Calculated properties

[GGA-PBEsol] AgAuRe2O8 [#82]: highest Γ-point phonon frequency of the simulation cell = 899.4 cm^-1
[GGA-PBE] MgCdZnO3 [#156], (11-20) surface, 5.0 Å film: calculated band gap = 1.40 eV
[LDA] YSc2N3 [#139]: mean density of states in a window of roughly ±0.4 eV centred on EF = 0.046 states/eV per atom
[PET-MAD-S 1.6 (machine-learned potential)] ordered Hf0.25Zr0.25Ti0.5N [#166] (remark: without LO-TO splitting): highest optical phonon frequency at Γ = 555 cm^-1
[HSE] LiAg2Br3 [#65], (010) surface, 8.4 Å film: electron affinity = 3.49 eV
[PET-OMat-S (machine-learned potential)] TiNbCo4 [#216], neutral Nb-on-Co antisite defect, 24-atom cell, from the pure elements: formation energy E_f = 1.02 eV
[GGA-PBE] CsCl-type caesium auride [#221], (110) surface, 12.4 Å film: ionization potential = 3.77 eV [experimental value: CsAu (Pm-3m): ionisation energy 4 eV (photoemission threshold)]
[PBE0@PBE] LaYTa2O8 [#3]: calculated maximum gap around the Fermi energy = 6.574 eV, calculated HOMO-LUMO gap = 6.574 eV
[r²SCAN] In3Al3N4P2 [P3m1], neutral In-on-Al antisite (next to 3 N and 1 P), 36-atom cell, from the pure elements: formation energy E_f = 0.82 eV
[GGA-PBEsol] CoNi4 [#12], (001) surface, 15.7 Å film: surface formation energy = 2.74 J m⁻²
[GGA-PBEsol] ScTaB4 [#47], neutral B monovacancy (site 2 of 2), 24-atom cell: mean density of states in a window of roughly ±0.4 eV centred on EF = 0.214 states/eV per atom
[MACE-MPA-0 (machine-learned potential)] Pb3Sn2SSe4 [R3m]: cell volume per atom = 28.6 Å³/atom
[PBE0@PBE] ZrPtS2Se2 [#6], two-dimensional (2D) nanosheet, 1 layer: calculated band gap = 2.06 eV
[GGA-PBEsol] delafossite PtCoO2, (11-20) surface, 8.4 Å film: vacuum work function = 4.73 eV
[GGA-PBE] In4Ga2Al2Sb3As5 [Cm]: average distance from Sb to its 4 nearest neighbors = 2.744 angstrom, average distance from As to its 4 nearest neighbors = 2.613 angstrom
[GGA-PBE] delta′-niobium(III) nitride [#194], (11-20) surface, 9.0 Å film: mean density of states in a window of roughly ±0.2 eV centred on EF = 0.412 states/eV per atom
[GGA-PBEsol] Co2PtNi2 [#160]: formation energy from the elements = 0.05 eV atom⁻¹
[GGA-PBEsol] CuBiOTe [#129]: cell volume per atom = 19.0 Å³/atom
[LDA] SnGeO2 [P4/nmm], neutral O interstitial, 32-atom cell: calculated maximum gap around the Fermi energy = 1.218 eV, calculated HOMO-LUMO gap = 1.218 eV
[GGA-PBE] AgPdMn2As2 [#115], (001) surface, 19.5 Å film (remark: not the ground state; doubtful: it includes the strain energy of another functional's geometry): surface formation energy = 0.45 J m⁻²
[PW91] Mo2Fe [#69], (001) surface, 19.3 Å film: mean density of states in a window of roughly ±0.2 eV centred on EF = 0.824 states/eV per atom, spin polarization around the Fermi energy = 4.88 %, largest single-site spin moment (m_max) = 2.336 μB
[MACE-MPA-0 (machine-learned potential)] CaHfSi2 [#38]: cell volume per atom = 19.3 Å³/atom
[LDA] Li3AlGa2S3Se3 [#8], (010) surface, 5.5 Å film: ionization potential = 5.25 eV
[rVV10] MoSSe [#187], neutral Mo monovacancy (next to 6 Se), 24-atom cell, from the pure elements: formation energy E_f = 4.43 eV